Computed values

TASK predicts that an In dangling bond (backed by two As and one O) with Si in place of the In near the interface of HfO2 on In-terminated InAs(001) (0.2 Å deep in InAs, from interface 1 at its cation-terminated top (001) face bordering HfO2) (remark: one site in one model; shallow levels aren't counted) has a stable charge state q for EF anywhere in the InAs band gap of 1 e.

r²SCAN-D4//ωB97X-D3(BJ) predicts that the gas-phase dissociative ionization e⁻ + Hf(NMe2)2(OEt) → Hf(NMe2)2 + OEt⁺ (rearranged) + 2 e⁻ (remark: not checked against measurements) has a thermochemical threshold at 0 K of 11.56 eV.